Calculated properties

[DFT-PBEsol] Al3 Cu1 Ni2 in P-3m1: formation enthalpy = -0.54 eV atom⁻¹
[DFT-HSE06] Al3 As3 In1 P1 in Cm: formation enthalpy = -0.22 eV atom⁻¹
[revTPSS] La2 Ni1 Rh3 in R-3m: formation enthalpy = -0.58 eV atom⁻¹
[r²SCAN+D3(BJ)] Hf2 Se1 Te5 in Pm: formation enthalpy = -0.79 eV atom⁻¹
[DFT-HSE06] Au1 Cs2 Na1 O1 in P4/mmm: formation enthalpy = -0.69 eV atom⁻¹
[DFT-PBEsol] Mg3 Mo1 N4 in Pmn21: formation enthalpy = -0.88 eV atom⁻¹
[PET-MAD-S 1.6 (machine-learned potential)] Be4 S1 Se4 Zn1 in I-4m2: formation enthalpy = -0.96 eV atom⁻¹
[DFT (LDA)] Ba1 Ca1 In2 N2 in Imma (remark: doubtful: it includes the strain energy of another functional's geometry): formation enthalpy = -0.61 eV atom⁻¹
[SevenNet-l3i5 (machine-learned potential)] Ag4 Ga1 Y1 in F-43m: formation enthalpy = -0.18 eV atom⁻¹
[DFT-PBEsol] Au2 Ba1 Ga2 Hf1 in P-6m2: formation enthalpy = -0.63 eV atom⁻¹
[DFT-PBEsol] Ti3Mo3Ge2Si in P-62m: formation enthalpy = -0.57 eV atom⁻¹
[DFT-r2SCAN] Cu6 Pt1 Zn1 in P4/mmm: formation enthalpy = -0.12 eV atom⁻¹